Simulation summary

Formula	Case	Functional	Remark	Result
dried amorphous SiO2, with strained, exposed Si and 1.4 free OH per nm²	Si atom (in C6H15O3Si; bonded to 3 O, and to O of the surface) of reacted Si(OEt)4 (split into C6H15O3Si (on O) and C2H5O (on Si)), coverage 0.69 per nm²	r2SCAN ΔSCF on r2SCAN+rVV10 geometries	its lab check passed, but had no case like this; one small patch, and a learned potential made the glass; the surface is metastable, as it has a lower form; other products may be lower	Si 2p3/2 BE (vs. E_vac of the adsorbate-free surface, one-point calibration to experiment) 108.24 eV; ΔEB(Si 2p3/2) relative to the substrate line -0.57 eV; initial-state component of the Si 2p3/2 binding energy shift with respect to the substrate line -0.56 eV; screening component of the substrate-referenced silicon 2p3/2 binding-energy shift -0.01 eV
β-Si3N4(0001) slab terminated by 6.0 OH and 6.0 NH per square nanometer of surface	Si atom (in C3H9Si; bonded to 3 C, and to O of the surface) of the adsorbed product of the step O-H* + SiMe3(NMe2) → O-SiMe3* + HNMe2, adsorbate coverage of 0.67 per nm²	PBEsol ΔSCF on r2SCAN+rVV10 geometries	its lab check passed, but had no case like this; the surface is metastable, as it has a lower form; the product may have lower forms	Si 2p3/2 BE (vs. E_vac of the adsorbate-free surface, one-point calibration to experiment) 106.44 eV; ΔEB(Si 2p3/2) relative to the substrate line -0.48 eV
clean Si(100)-p(2×2) with buckled dimers	surface Si atom (bonded to 3 Si, and to O of the adsorbate; 0.3 Å below the adsorbate-free surface's top heavy atom; one of 2 alike) beside reacted acetylacetone (enol) (split into C5H7O (on Si) and OH (on Si)), adsorbate coverage of 0.85 per nm²	PBEsol ΔSCF on r2SCAN+rVV10 geometries	other products may be lower	Si 2p3/2 BE (vs. E_vac of the adsorbate-free surface, one-point calibration to experiment) 105.07 eV; ΔEB(Si 2p3/2) relative to the substrate line 0.73 eV
clean α-Al2O3(0001)	Si atom (in C2H7OSi; bonded to O and 2 C, and to O of the surface) of reacted SiMe3(OH) (split into C2H7OSi (on Al and O) and CH3 (on Al)), adsorbate coverage of 0.73 per nm²	HSE06 ΔSCF on r2SCAN+rVV10 geometries	its lab check passed, but had no case like this; other products may be lower	Si 2p3/2 BE (vs. E_vac of the adsorbate-free surface, one-point calibration to experiment) 107.40 eV
uncovered (111) face of CoSi2 with a terminal silicon–cobalt–silicon trilayer	surface Si atom (bonded to 3 Co and 3 Si, and to Co of the adsorbate; 0.1 Å above the adsorbate-free surface's top heavy atom) beside reacted Co2(CO)8 (split into 2 × C4CoO4 (on Co and Si)), adsorbate coverage of 0.91 per nm²	RPBE ΔSCF on r2SCAN+rVV10 geometries	its lab check passed, but had no case like this; other products may be lower	Si 2p3/2 core-level binding energy relative to EF (calibrated against one experimental peak) 99.20 eV; ΔEB(Si 2p3/2) relative to the substrate line -0.29 eV
pristine NiSi(010) in the Pnma setting with b as the smallest lattice parameter	surface Si atom (bonded to 4 Ni and Si, and to P of the adsorbate; 0.1 Å above the adsorbate-free surface's top heavy atom; one of 2 alike) beside reacted PCl3 (split into Cl2P (on Ni and Si) and Cl (on Si)), adsorbate coverage of 0.89 per nm²	RPBE ΔSCF on r2SCAN+rVV10 geometries	its lab check passed, but had no case like this; the thin slab distorts; the surface is metastable, as it has a lower form; other products may be lower	Si 2p3/2 core-level binding energy relative to EF (calibrated against one experimental peak) 99.55 eV; ΔEB(Si 2p3/2) relative to the substrate line -0.13 eV
pristine C54 TiSi2(001)	surface Si atom (bonded to 2 Si and 4 Ti, and to Si of the adsorbate; 0.2 Å below the adsorbate-free surface's top heavy atom) beside intact adsorbed trisilylamine, adsorbate coverage of 0.64 per nm²	RPBE ΔSCF on r2SCAN+rVV10 geometries	its lab check passed, but had no case like this; the thin slab distorts; the surface is metastable, as it has a lower form; at best metastable, as a reacted form is lower; a bond of the surface opens	Si 2p3/2 core-level binding energy relative to EF (calibrated against one experimental peak) 99.06 eV; ΔEB(Si 2p3/2) relative to the substrate line -0.02 eV
p(2×1)-O/Mo(110) (0.5 ML, threefold hollow)	Si atom (bonded to 2 H, and to 3 Mo of the surface) of intact adsorbed Si2H6, adsorbate coverage of 0.89 per nm²	RPBE ΔSCF on r2SCAN+rVV10 geometries	its lab check passed, but had no case like this; partly dissociated, with a bond stretched by over 18%	Si 2p3/2 core-level binding energy relative to EF (calibrated against one experimental peak) 99.47 eV